Calculated properties

compound  symmetry  method  effective mass of electrons [m_0]
monoclinic La1 Lu1 O3  P2/c, #13  r2SCAN  1.58